Calculated properties

r²SCAN+rVV10 run on amorphous SiO2 (4.1 OH per nm²) that has undergone O-H* + MoOCl4 → O-MoOCl3* + HCl, H2 adsorbed, 1.45 nm² supercell (remark: not checked against measurements; one patch of a glass that a learned potential made; the slab has a lower form) finished: non-dissociative adsorption energy (negative if bound) = -0.02 eV